When ZrCl3 (P63/mcm) (+1.6% biaxial strain in the (0001) plane, other dimensions held) is calculated with LDA (remark: doubtful: the k-points may have missed a band edge, or a crossing of bands), the density of states N(E) averaged over approximately E<sub>F</sub> ± 0.2 eV is 0.339 states/eV per atom.
When GaInNAs (R3m, rhombohedral) is calculated with SevenNet-0 (machine-learned potential), the ΔE<sub>f</sub> is 0.1 eV atom⁻¹.